Simulation summary

6-layer stack of BN in Ab Bc Ca Ab Bc Ab stacking, stacking notation starts at the bottom, capitals mark anions by r²SCAN+rVV10 (remark: not checked against measurements) → atom-averaged electrostatic potential of layer 5 minus that of layer 4 (counting from the bottom) 118.1 mV, interlayer charge transfer (electrons moving from layer 4 up to layer 5) -3.22 ×10¹² cm⁻², atom-averaged electrostatic potential of layer 6 minus that of layer 5 (counting from the bottom) -139.1 mV, interlayer charge transfer (electrons moving from layer 5 up to layer 6) 3.29 ×10¹² cm⁻²
WS2, 6 layers, AbA CaC AbA BcB CaC AbA stacking, stacking notation starts at the bottom, capitals mark anions by r²SCAN+rVV10 (remark: not checked against measurements) → atom-averaged electrostatic potential of layer 5 minus that of layer 4 (counting from the bottom) -55.4 mV, interlayer charge transfer (electrons moving from layer 4 up to layer 5) 1.69 ×10¹² cm⁻², atom-averaged electrostatic potential of layer 6 minus that of layer 5 (counting from the bottom) -60.4 mV, interlayer charge transfer (electrons moving from layer 5 up to layer 6) 1.70 ×10¹² cm⁻²